crystal; space group; case; theory; remark; substitution energy E_sub [eV]
WMo2C3; P-6m2; Cr substituting for Mo, 1 in 8; r²SCAN; -; 1.05
FeSi-type ruthenium monosilicide; P2₁3; Sb_Si, 1 of 16 replaced; PW91; doubtful: it includes the strain energy of another functional's geometry; 2.14
ordered MgS₀.₅Se₀.₅; P4̄m2; As_Se, 1 of 8 replaced; PET-OMat-S (machine-learned potential); -; 2.70
graphite (carbon); P6₃/mmc; Ge_C (site 1 of 2), 1 of 36 replaced; RPBE; doubtful: it includes the strain energy of another functional's geometry; 5.55
ordered CdS₀.₅Se₀.₅; P4̄m2; Cl_S, +3% (001) epitaxial strain, dopant fraction 1/8; PBE+D3(BJ); doubtful: it includes the strain energy of another functional's geometry; 0.31
ordered W₀.₂₅Mo₀.₇₅N; Cm; Sn_W (site 1 of 2), 1 of 4 replaced; optB88-vdW; doubtful: it includes the strain energy of another functional's geometry; 4.68
Sc₂PCl₃; P4/mmm; Hf_Sc, 1 of 8 replaced; SevenNet-0 (machine-learned potential); -; 1.17
LaRu₂P₂; I4/mmm; Te_P, 1 of 10 replaced; MACE-MPA-0 (machine-learned potential); -; 1.60
MgCdZn₂O₄; Amm2; Ag_Cd, 1 of 4 replaced; PET-OMat-S (machine-learned potential); -; 2.50
Ta₂GaC MAX phase; -; B_C, 1 of 8 replaced; WC; doubtful: it includes the strain energy of another functional's geometry; 0.11
ZrSn₃S₈; R3̄m; P_S (next to 3 Sn), 1 of 16 replaced; BLYP; doubtful: it includes the strain energy of another functional's geometry; 1.56
RuAl; P4/mmm; Ga substituting for Al, under -2.4% of biaxial strain in the (001) plane, 1 in 16; GGA-PBE; doubtful: it includes the strain energy of another functional's geometry; 0.77
NbMoSe₂Te₂; P6̄m2; Ta_Nb, 1 of 4 replaced; rVV10; -; 0.17
K2CaC2O6; R-3m; Sr substituting for K, 1 in 8; WC; -; 0.63
Na3Bi; Fm-3m; Te substituting for Bi, 1 in 8; r²SCAN; doubtful: it includes the strain energy of another functional's geometry; -0.67
cadmium dolomite (MgCdC₂O₆); -; Li_Mg, 1 of 4 replaced; r²SCAN; -; 3.95
molybdenite (molybdenum disulphide); P6₃/mmc; As_S, +3.6% (0001) epitaxial strain, dopant fraction 1/16; PBE+D3(BJ); -; 1.72
ordered Si₀.₅Ge₀.₅; P3m1; S_Ge (site 3 of 6), 1 of 18 replaced; LDA; -; 0.98
LiFeP; P4/nmm; Sb_P, 1 of 8 replaced; PET-OMat-S (machine-learned potential); -; 1.76
BiSeI; Pnma; Te substituting for I, 1 in 8; LDA; -; 1.96
ZrN; P-3m1; C substituting for N, 1 in 18; GGA-PBEsol; -; 2.07
IrRh₄Al₅; P4/m; Hg_Al (next to 8 Rh), 1 of 15 replaced; GGA-PBE; doubtful: it includes the strain energy of another functional's geometry; 1.80
In3Ga3As4Sb2; P3m1; Ge substituting for Sb (next to 4 Ga), 1 in 6; GGA-PBEsol; doubtful; 0.42
SnSiGe2; R3m; Al substituting for Si, 1 in 7; LDA; -; -0.16
NbWSe3Te; P3m1; Ti substituting for Nb, 1 in 4; PBE+D3(BJ); -; -0.43
palladium silicide; P31m; Bi_Si (site 2 of 2), 1 of 9 replaced; r²SCAN; doubtful; 3.02
zinc-blende BP; F-43m; Zn substituting for B, 1 in 27; GGA-PBEsol; -; 2.95
hafnium diselenide; -; Ti_Hf in a sheet, 1 of 12 replaced; GGA-PBE; doubtful: it includes the strain energy of another functional's geometry; 0.82
In3GaSe4; P3m1; Br substituting for Se (site 1 of 4), 1 in 16; PBEsol+D3; doubtful: it includes the strain energy of another functional's geometry; -0.02
ordered Ga₀.₂₅Al₀.₇₅N; Pm; O_N (site 2 of 4), 1 of 16 replaced; MACE-MPA-0 (machine-learned potential); -; -1.97
In₃NAsSb; P3m1; Si_As, 1 of 4 replaced; r²SCAN; doubtful: it includes the strain energy of another functional's geometry; 1.43
ordered W₀.₅Mo₀.₅N; Pmc2₁; Sb_Mo, 1 of 8 replaced; GGA-PBEsol; -; 5.18